DFT results

- RhH(PF₃)₃(ads) → Rh(PF₃)₃(ads) + H(ads) on RhAl(110) with mixed Al/Rh termination: rev-vdW-DF2 (remark: this method missed its lab check) reaction barrier measured from the adsorbed reactant 0.11 eV
- reaction [Pt(NH₃)(H₂O)₃]²⁺ + NH₃ ⇌ [Pt(NH₃)₂(H₂O)₂]²⁺ + H₂O in aqueous solution: ωB97M-V/SMD//B3LYP-D4 with no outer waters (remark: this method missed its lab check; the method's mean absolute error on like measurements is 8.1 log units) log K for binding at 25 °C 15.3, standard molar Gibbs energy of reaction at 25 °C -87.6 kJ/mol
- polar orthorhombic (Pca21) ZrO2 with Ge on 6.25% of the cation sites, (001) film at +1% biaxial strain, one quasi-random Zr30Ge2O64 cell, uniform polarization reversal with oxygen crossing the cation planes, through Pbcm: DFT-PBEsol (remark: the same calculation in r2SCAN+rVV10 missed its lab check; real films switch at far lower fields) intrinsic coercive field for forward switching, from the steepest slope of the energy path 17.8 MV/cm, backward intrinsic coercive field (maximum-slope estimate from the switching path) 17.9 MV/cm
- Hf(NEt2)4 adsorbed on hydroxylated anatase TiO2(001), with 4.7 terminal OH per nm², coverage 0.39 per nm², reacted: HfC16H41N4 (with H from the surface, unbound): RPBE-D3//r2SCAN+rVV10 (remark: not checked against measurements; the real surface's reconstruction is left out; other products may be lower) reactive adsorption energy E_ads vs. gas-phase adsorbate (more negative = stronger binding) -2.26 eV
- cubic scandium oxide, B-on-Sc substitution (B_Sc), on the 24d site with 6 O neighbours at a mean 2.12 Å, with the pure elements as reservoirs: DFT-HSE06 (remark: a hybrid suits this metal reservoir poorly; not checked against measurements) midgap formation energy 5.14 eV, stable charge state q at midgap E_F 0.00 e, formation energy E_f of the defect with charge +4 for a Fermi level at the top of the valence band 1.26 eV, formation energy E_f of the defect with charge +2 for a Fermi level at the top of the valence band 2.80 eV, formation energy E_f of the defect with charge 0 for a Fermi level at the top of the valence band 5.14 eV, formation energy E_f of the defect with charge -2 for a Fermi level at the top of the valence band 15.38 eV
- first transition state in the aqueous cleavage of the Si-O bond of SiF3-OSi(OH)3 (a cluster model of SiO2) by HF with H3PO4, 3 further explicit waters, etchant at 1 mol/L, its parts already together, associative path; at this point: Si-F forms and H transfer: ωB97M-V/SMD//B3LYP-D4 Si–O(leaving group) Wiberg bond index 0.76, q_IAO(central Si) 2.10 e, IAO atomic charge on the departing O atom -1.02 e, WBI(Si–F, forming) 0.16
- (2×1)-reconstructed Si(100) surface with one Si–NH₂ and one Si–H per dimer, all Si–NH₂ on the same side of the row, Mo atom (in Cl2MoO; bonded to O and 2 Cl, and to 2 N of the surface) of reacted MoO2Cl2 (split into Cl2MoO (on N) and O (on Si)), coverage 0.85 per nm²: r2SCAN ΔSCF on r2SCAN+rVV10 geometries (remark: its lab check passed, but had no case like this; its calibration, in a metal, may not carry over; other products may be lower; less sure, as electrons probably drifted into a level that the hole pulls down; less sure for a transition metal in a compound) Mo 3d5/2 BE (vs. E_vac of the adsorbate-free surface, one-point calibration to experiment) 233.75 eV
- amorphous phase of InGaZnO₄ (3 K/ps quench), O atom (of a hydroxyl; neighbours Zn at 1.99 Å (which has 4 O), Zn at 2.07 Å (4 O), Zn at 2.08 Å (5 O); H at 0.988 Å; 0.99 Å from the defect) at interstitial H (charge -1; as a hydroxyl; nearest metals Zn at 2.3 Å, Zn at 2.6 Å, Zn at 2.6 Å, In at 2.7 Å and Zn at 2.9 Å): HSE06 ΔSCF on r2SCAN geometries (remark: a learned potential made the glass; metals trap two of the electrons, and in HSE06 such forms are almost never as stable as charge +1; includes a lasting rearrangement of the glass; without the cell's charged background, about 0.2 eV higher per unit of positive charge) E_B(O 1s) − ⟨E_B(O 1s, defect-free film)⟩ 1.74 eV
- rutile-phase TiO₂, (101) film strained 50% of the way to the lattice of RhO2, space group P21/c, the ideal rutile cell's axes: DFT (LDA) (remark: the same calculation in r2SCAN+rVV10 missed its lab check; r2SCAN+rVV10 missed a lab check of how strain shifts anatase's soft mode; undoped rutile TiO2 comes out much too soft) soft phonon frequency for polarization along a 129 cm⁻¹, frequency of the soft mode polarized along b 147 cm⁻¹, wavenumber of the soft transverse optical phonon polarised along c 129 cm⁻¹, soft-mode dielectric strength normalised to the sum over all polar phonons (E ∥ a) 0.71, fraction of the b-axis ionic permittivity due to the soft mode 0.95, relative contribution of the soft mode to the lattice dielectric constant along c 0.38
- face-centered cubic platinum, substitutional In impurity (In_Pt): RPBE (remark: the same calculation in PBEsol missed its lab check) principal value of the isotropic elastic dipole tensor, P (positive = expansive) 5.8 eV
- an N vacancy near the interface of Si3N4 on the polar faces of GaN, 1.4 Å into the GaN from interface 1, the Ga face, (0001), of GaN against Si3N4, at a site bonded to 4 Ga: DFT-r2SCAN (remark: one site in one model; the same calculation in HSE06 missed its lab check) thermodynamic charge-state transition energy (+1/0) from the valence band top of GaN 2.36 eV
- a free-standing (111) film of 5 cation layers cut from monoclinic (P21/c) ZrO2, at +3% biaxial strain, bare: r2SCAN+rVV10 (remark: not checked against measurements; the k-mesh can miss a band edge) E_ea relative to the bulk conduction-band edge (mean of both sides) 2.98 eV
- Ir–ring bond cleavage in adsorbed Ir(cyclo[CCH₂CH₂CHCHCH₂CH₂CH]) on Ir(211), giving Ir* and cyclo[CCH₂CH₂CHCHCH₂CH₂CH]*: RPBE//rev-vdW-DF2 (remark: this method puts whole depositions too far uphill) energy of reaction with all species adsorbed separately 0.52 eV
- metal-ferroelectric-metal stack of (001)-oriented P4mm PbTiO₃ and Pt(001) electrodes at zero bias, 17 cation planes thick, ending in PbO, fcc Pt strained to fit the film, single domain, with Ba in place of all the outermost cations at its top interface, polarized away from the top interface: TASK on r2SCAN+rVV10 geometries (remark: the same calculation in HSE06 missed its lab check; an interface reacted) electron barrier height for polarization directed away from the interface 1.88 eV, electron barrier Φ_e at the interface with positive bound polarization charge 1.14 eV, Φ_p (P pointing away from the interface) 0.66 eV, hole injection barrier at the electrode to which the polarization points 1.40 eV
- HfS₂ bilayer with antiparallel layers shifting laterally from AbC AcB to AbC BaC stacking order, under a vertical pressure of 1 GPa, sites lettered from the bottom, anions in capitals: r2SCAN+rVV10 (remark: not checked against measurements) fixed lattice constant (a = a_monolayer) 3.627 Å, change in the electrostatic potential rise from the vacuum below to the vacuum above -71.8 mV, 2D ferroelectric polarization (half the magnitude of the out-of-plane dipole change per area on switching) 0.318 pC/m, sliding barrier ΔE 17.42 meV per unit cell, energy barrier per unit area for interlayer sliding 1.529 meV/Å^2, maximum shear stress along the interlayer sliding path 366 MPa
- Ru(0001) under a methylated silica monolayer that faces it with 4 methyl groups per Si8O12 cell, a model of a low-k dielectric: r2SCAN+rVV10 (remark: not checked against measurements; an idealized interface) W_adh 0.221 J m⁻²
- Sn_5 on clean MgO(100), lowest heaped or upright form: r2SCAN+rVV10 minimum Sn-Sn interatomic distance in the cluster 2.82 Å, d_min(O_surf) 2.43 Å, Bader net charge on the supported cluster (positive = electron-deficient) -0.17 e, total Hirshfeld spin moment of the cluster 0.0 μ_B, adhesion energy of the cluster to the support, without cluster relaxation energy (positive = attractive) 1.65 eV
- bare Ru(0001) substrate, ordered monolayer of the carboxylic acid C5H10O2 (R-COOH → RCOO* + ½ H2, R = butyl), 5.29 molecules per nm², 1 per cell: optB88-vdW on rev-vdW-DF2 geometries (remark: not checked against measurements; noisy by about 0.05 eV) work function of the bare surface 5.32 eV
- gas-phase dissociation AlF3(OMe2)⁺ (in loosely held pieces) → AlF3⁺ + Me2O: ωB97M-V//ωB97X-D3(BJ) (remark: not checked against measurements; unsure, as CCSD(T) disagrees) dissociation energy D_0 4.73 eV
- amorphous In-Ga-Zn-O (In:Ga:Zn = 2:1:1), Zn atom (neighbours O at 1.89, 1.90 and 1.97 Å; nearest metal In at 2.97 Å; 1.92 Å from the defect) at an O vacancy (charge +1; the missing O was bonded to 3 In and 1 Zn; nearest metals Zn at 1.9 Å, In at 2.0 Å, In at 2.4 Å, In at 2.7 Å and Zn at 3.5 Å): DFT-r2SCAN (remark: a learned potential made the glass; this form is never the stable one in HSE06) integrated s spin density within the atom's PAW sphere 0.010 electrons, atomic p spin population (PAW sphere) 0.026 electrons, on-site d spin population (PAW sphere) 0.017 electrons
- neutral complex [CrO₂(OH)₂] in water, tetrahedral, singlet: B3LYP-D4/C-PCM with no outer waters r(O–H) for the most positive H 0.977 Å, zero-point energy (ZPE) 88.1 kJ/mol, Cr coordination number 4
- gaseous Ta(NH2)3, name: triamidotantalum: ωB97M-V//ωB97X-D3(BJ) (remark: not checked against measurements) IE_v 5.89 eV, adiabatic ionisation potential (AIP) 5.64 eV
- CuAu-ordered GaAlAs2 (P-4m2), N on As's site, an ordered alloy: r2SCAN with HSE06 band edges only stable charge state q 0.00 e
- alpha-quartz SiO2 (P3221), P on Si's site next to a vacancy of O, net spin 1 μB at charge +2 and 0 μB at charge +1, in a metastable form at charge +1: HISS (remark: from an extrapolated curve; such barriers missed their lab check, and real ones can be far lower) classical electron capture barrier at charge +2 from the configuration coordinate diagram 2.32 eV